{"compound": "a-Ga-Zn-O (cation ratio Ga:Zn = 5:1)", "system": "Ga atom (bonded to 5 O at 1.86 to 2.02 Å), sample 7, generated by quenching, no defect introduced", "method": "HSE06 on r2SCAN geometries", "remark": "such values missed their lab check; a learned potential made the glass", "quadrupole coupling C_Q of ⁷¹Ga [MHz]": 9.6}
{"compound": "a-In–Ga–Zn–O with cation ratio In:Ga:Zn = 1:4:1", "system": "Ga atom (bonded to 4 O; to 5 O without the defect; 2.42 Å from the defect) at an O vacancy holding two H (charge 0; as two H on metals; the missing O was bonded to 3 Ga and 1 Zn; nearest metals Ga at 1.7 Å, Ga at 2.0 Å, Ga at 2.4 Å, Zn at 2.7 Å and Ga at 3.5 Å)", "method": "HSE06 on r2SCAN geometries", "remark": "such values missed their lab check; a learned potential made the glass", "quadrupole coupling C_Q of ⁷¹Ga [MHz]": 13.7}